Calculated properties

Calculations on the reaction O-Sb(OEt)2* + Sb(SiMe3)3 → O-Sb(OEt)(Sb(SiMe3)2)* + SiMe3(OEt) (ligand swap with a co-reactant; following O-H* + Sb(OEt)3 → O-Sb(OEt)2* + EtOH; the grafted Sb is bonded to one O of the surface) on OH-terminated α-cristobalite SiO2(101), 4.9 single SiOH/nm² (cell cross-section 1.63 nm² parallel to the surface) with r2SCAN+rVV10 (remark: not checked against measurements; includes a rearrangement after desorption) yield an overall barrier height, largest energy difference between any state and a later, higher one, counting desorption of 1.25 eV.